DFT results

fluorite calcium fluoride, oxygen-for-fluorine substitution / r²SCAN with HSE06 band edges / 0–0 transition energy for electron capture starting from charge state 0 5.29 eV / relaxation energy E$_{rel}$ (electron capture, initial charge 0) 1.95 eV / average phonon energy ⟨ħω⟩ for electron trapping at a defect of charge 0 43 meV / lower limit on the Huang–Rhys factor for electron capture by a center of charge 0 45.8 / classical ΔE$_{b}$ for nonradiative electron capture at charge 0 1.43 eV / PL band maximum ħω_max for radiative capture of a CBM electron in charge state 0 3.34 eV
K$_{3}$Cd$_{2}$SbO$_{6}$ [C2/m, no. 12], manganese-for-antimony substitution / r²SCAN with HSE06 band edges / (+/0) level relative to the valence band maximum 0.81 eV / (+/0) level's depth below the conduction band minimum 2.52 eV / (0/−) level relative to the valence band maximum 1.31 eV / (0/−) level's depth below the conduction band minimum 2.01 eV